Simulation summary

formula	space group	system	method	cell volume per atom [Å^3/atom]
Mo6PtAl	No. 115	-3% uniaxial strain along [100]	EAM (force field)	16.0